Calculated properties

According to r2SCAN ΔSCF on r2SCAN+rVV10 geometries, a surface Al atom (bonded to 5 O; 0.6 Å below the adsorbate-free surface's top heavy atom) beside reacted ZnMe2 (split into CH3Zn (on O) and CH3 (on Al)) on clean α-Al2O3(0001) (coverage = 0.73/nm2) (remark: its lab check passed, but had no case like this; its calibration, in a metal, may not carry over; other products may be lower) has an EB(Al 2p3/2) (adsorbate-free surface E_vac = 0, calibrated to one experimental line) of 78.49 eV.